First-principles data

Calculations on Au adatom on a freestanding BiOCl monolayer with r2SCAN+rVV10 (remark: depends on the cell's size; the same atoms are lower as another defect; one charge is never the lowest in HSE06 (negative U); such values missed their lab check) yield an ε(0/−1) − E_v of 2.37 eV, an E_c − ε(0/−1) of 0.82 eV and a defect level ε(0/-1) with respect to the vacuum level of -5.34 eV. Calculations on Ag on Zn's site next to Na on Zn's site in wurtzite ZnO (P63mc) (charge -1, spin 1/2, about Cs symmetry, nucleus: O with 3 Zn at 1.93 to 1.97 Å and 1 Ag at 2.12 Å, 2.12 Å from the atom with the most spin) with DD-PBE0 on HSE06 geometries (remark: sensitive to the k-mesh) yield a ¹⁷O isotropic hyperfine coupling constant of -9.32 MHz, an electron–nuclear dipolar coupling constant T for ¹⁷O (A∥ = A_iso + 2T) of -12.5 MHz, a C_Q(¹⁷O) of -0.90 MHz and a Voronoi spin population of the atom of 0.070 electrons.